First-principles data

The reaction Hf(OtBu)4 → Hf(OtBu)3* + OtBu* (Hf(OtBu)4 = tetrakis(tert-butoxo)hafnium) at a full inhibitor layer of butanal (bound by butanal → C4H7O* + ½ H2; 3.8 per nm²) on bare Ru(0001) slab (lateral cell area: 1.57 nm²) was studied in rev-vdW-DF2//r2SCAN+rVV10 (remark: not checked against measurements; the inhibitors move aside, over an unknown barrier), where its transition-state energy (relative to the separated reactants) equals 2.59 eV, its activation barrier (from the adsorbed state) equals 3.50 eV, its shift of the transition-state energy by the inhibitor (inhibited less uninhibited surface, each at its best site) equals 4.25 eV and its reaction energy (from the separated reactants to the adsorbed products) equals 1.10 eV.

The reaction O-[C4H12NSi]* + MoO2Cl2 → O-MoOCl2(O[C4H12NSi])* at a full inhibitor layer of bis(dimethylamino)dimethylsilane (bound by SiMe2(NMe2)2 + H* → SiC4H12N* + C2H7N; 1.8 per nm²) on a-Al2O3 with an OH site density of 7.2 sites/nm² (lateral cell area: 1.11 nm²) was studied in HSE06-D3(BJ)//r2SCAN+rVV10 (remark: not checked against measurements; one patch of a glass that a learned potential made; the slab has a lower form), where its transition-state energy (relative to the separated reactants) equals 0.67 eV, its activation barrier (from the adsorbed state) equals 2.33 eV and its reaction energy (from the separated reactants to the adsorbed products) equals -1.07 eV.